DFT results

[r2SCAN molecular dynamics] α-cristobalite SiO2(101), 2.4 nm⁻² OSiMe3 + 2.4 nm⁻² OH, one impact of a neutral 25 eV Ar atom, incident along the normal, on a line that passes 1.79 Å from H 0.4 Å above the top and 1.19 Å from H 0.1 Å below the top, slab at 0 K, depths below the host's highest atom, negative above it (remark: the total energy wasn't well conserved; one trajectory, not a mean): instantaneous projectile kinetic energy (t = 38.1 fs) = 20.15 eV, instantaneous projectile kinetic energy (t = 44.5 fs) = 19.60 eV, instantaneous projectile kinetic energy (t = 61.5 fs) = 4.50 eV, instantaneous projectile kinetic energy (t = 83.7 fs) = 1.29 eV, instantaneous projectile kinetic energy (t = 158.7 fs) = 1.06 eV, instantaneous projectile kinetic energy (t = 259.2 fs) = 0.96 eV
[r2SCAN molecular dynamics] β-Si3N4(0001) with 6.0 Si-H and 6.0 NH per nm², one impact of a neutral 25 eV Ar atom, incident along the normal, on a line that passes 0.10 Å from H 0.6 Å above the top and 0.53 Å from N 0.2 Å below the top, slab at 0 K, depths below the host's highest atom, negative above it (remark: one trajectory, not a mean): instantaneous projectile kinetic energy (t = 42.2 fs) = 2.98 eV, instantaneous projectile kinetic energy (t = 63.5 fs) = 1.04 eV, instantaneous projectile kinetic energy (t = 101.6 fs) = 2.98 eV, instantaneous projectile kinetic energy (t = 130.4 fs) = 4.10 eV, instantaneous projectile kinetic energy (t = 143.7 fs) = 4.30 eV, instantaneous projectile kinetic energy (t = 170.3 fs) = 4.38 eV
[r2SCAN molecular dynamics] reconstructed amorphous Al2O3 with F, one impact of a neutral 25 eV H atom, incident along the normal, on a line that passes 1.32 Å from F 0.7 Å above the top and 1.45 Å from Al 0.5 Å below the top, slab at 0 K, depths below the host's highest atom, negative above it (remark: one trajectory, not a mean; a learned potential made the glass): instantaneous projectile kinetic energy (t = 5.7 fs) = 21.08 eV, instantaneous projectile kinetic energy (t = 6.5 fs) = 11.97 eV, instantaneous projectile kinetic energy (t = 10.3 fs) = 18.32 eV, instantaneous projectile kinetic energy (t = 13.4 fs) = 21.06 eV, instantaneous projectile kinetic energy (t = 16.4 fs) = 21.34 eV, instantaneous projectile kinetic energy (t = 20.3 fs) = 21.81 eV
[r2SCAN molecular dynamics] fluorinated monoclinic HfO2(-111) surface with 18.3 F atoms per nm², one impact of a neutral 25 eV He atom, incident along the normal, aimed at a point 0.1 Å from the highest Hf atom, on a line that passes 0.54 Å from F 1.8 Å above the top and 0.10 Å from Hf at the top, slab at 0 K, depths below the host's highest atom, negative above it (remark: one trajectory, not a mean): instantaneous projectile kinetic energy (t = 11.7 fs) = 17.99 eV, instantaneous projectile kinetic energy (t = 13.9 fs) = 17.92 eV, instantaneous projectile kinetic energy (t = 22.7 fs) = 17.50 eV, instantaneous projectile kinetic energy (t = 31.9 fs) = 16.36 eV, instantaneous projectile kinetic energy (t = 38.7 fs) = 17.58 eV, instantaneous projectile kinetic energy (t = 47.6 fs) = 17.70 eV
[r2SCAN molecular dynamics] O/Mo(110) (2×1), θ = 0.5 ML, threefold-hollow adsorption, one impact of a neutral 35 eV Ar atom, incident along the normal, on a line that passes 0.97 Å from Mo 0.1 Å below the top and 1.70 Å from Mo at the top, slab at 0 K, depths below the host's highest atom, negative above it (remark: one trajectory, not a mean): instantaneous projectile kinetic energy (t = 29.4 fs) = 8.10 eV, instantaneous projectile kinetic energy (t = 41.7 fs) = 6.01 eV, instantaneous projectile kinetic energy (t = 53.3 fs) = 6.14 eV, instantaneous projectile kinetic energy (t = 64.6 fs) = 7.83 eV, instantaneous projectile kinetic energy (t = 85.3 fs) = 8.29 eV, instantaneous projectile kinetic energy (t = 95.6 fs) = 8.29 eV